Simulation summary

Within SCAN, Y$_{6}$Pd$_{2}$Li$_{3}$Ag (I4mm) is found to have a calculated bandgap of 0.00 eV. Be$_{2}$CdZn$_{2}$S$_{5}$ (R3m) (+3% biaxial strain in the (11-20) plane) was studied in optB86b-vdW, where its calculated bandgap equals 1.69 eV. Within WC, half-Heusler TiIrAs is found to have a calculated bandgap of 0.77 eV. AgCdSeF (P4/nmm) (on the lattice of AgPbSeF) was studied in PBEsol, where its calculated bandgap equals 0.00 eV. MoNiSn (P6$_{3}$/mmc) (on the lattice of NbNiSn) was studied in HSE06, where its calculated bandgap equals 0.00 eV. AuPd$_{2}$ (Fm$\bar{3}$m) was studied in HSE06, where its calculated bandgap equals 0.00 eV. Within optB88-vdW+U, SmOsGe3 (I4mm) (on the lattice of LaOsGe3) is found to have a calculated bandgap of 0.00 eV. Within MN12-SX, MnAl$_{5}$ (P$\bar{6}$2m) (+1% biaxial strain in the (0001) plane) is found to have a calculated bandgap of 0.00 eV. Within vdW-DF2, TlGeSbI6 (P312) is found to have a calculated bandgap of 1.50 eV. Within LDA, WFe3Si2 (P4/mmm) (-0.75% uniaxial strain along [100]) is found to have a calculated bandgap of 0.00 eV. ordered MgSe$_{0.5}$Te$_{0.5}$ (R$\bar{3}$m) (at 4 GPa) was studied in LDA, where its calculated bandgap equals 0.36 eV. Fr$_{3}$CsPt$_{2}$H$_{4}$ (Amm2) was studied in HISS, where its calculated bandgap equals 2.26 eV. Within HSE12, Sn$_{3}$GeS$_{2}$Se$_{6}$ (P3m1) (+2.4% uniaxial strain along [1-100], other dimensions held) is found to have a calculated bandgap of 0.81 eV. cubic Na$_{3}$Sb (+0.75% biaxial strain in the (001) plane) was studied in r2SCAN, where its calculated bandgap equals 1.18 eV. In experiments on Na3Sb (hexagonal, P63/mmc), the band gap is 1.1 eV (n-type photocathode). CsSr2O6I (R3) was studied in optB86b-vdW, where its calculated bandgap equals 2.44 eV. Within r2SCAN, ZrTaNiSi3 (Amm2) is found to have a calculated bandgap of 0.00 eV. CoAl (P2$_{1}$3) was studied in HISS, where its calculated bandgap equals 0.60 eV. Measurements on CoAl (Pm-3m) find a band gap of 0 eV (metallic, no gap). Within HSE06, HfZn$_{2}$Si (P4/mmm) is found to have a calculated bandgap of 0.00 eV. Within DD-RSH-CAM, Bi$_{4}$Te$_{4}$SeS (P2/m) is found to have a calculated bandgap of 0.59 eV. Na2Cu2ZrO4 (C2/m) was studied in HLE17, where its calculated bandgap equals 2.55 eV. Sr$_{3}$CaSO$_{3}$ (Pm$\bar{3}$m) was studied in DD-RSH-CAM, where its calculated bandgap equals 5.33 eV. Within HSE06, SnGe (R-3m) (-2% biaxial strain in the (0001) plane) is found to have a calculated bandgap of 0.00 eV. InAl$_{4}$N$_{2}$As$_{3}$ (I$\bar{4}$m2) was studied in M06-SX, where its calculated bandgap equals 0.00 eV. Within DD-PBE0, GaN (R3m) (+1.6% biaxial strain in the (0001) plane, other dimensions held) is found to have a calculated bandgap of 2.89 eV. As measured, unstrained GaN (P63mc) has a band gap of 3.39 eV (bulk). α-Ge$_{3}$N$_{4}$ was studied in HSE06, where its calculated bandgap equals 3.81 eV. MgPtPd$_{2}$ (P4/mmm) (+2% biaxial strain in the (001) plane) was studied in LAK, where its calculated bandgap equals 0.00 eV. Ta$_{3}$AlC$_{2}$ MAX phase (at 16 GPa) was studied in PBEsol, where its calculated bandgap equals 0.00 eV. Within SCAN, Y$_{2}$Fe$_{4}$Si$_{3}$Ge (Amm2) is found to have a calculated bandgap of 0.00 eV. Within HSE06, AgAlTe2 (I-42d) (at 2 GPa) is found to have a calculated bandgap of 2.24 eV. Experiment gives AgAlTe2 (chalcopyrite, I-42d) at ambient pressure a band gap of 2.2 eV. AuLiF$_{6}$ (R$\bar{3}$) (on the lattice of AuAgF6) was studied in PBE0, where its calculated bandgap equals 4.88 eV. Within PBEsol, Nb2MoCo (P4/mmm) (+3.6% uniaxial strain along [001]) is found to have a calculated bandgap of 0.00 eV. Within PBEsol+D3, InGa3Al2N6 (Cm) is found to have a calculated bandgap of 1.69 eV.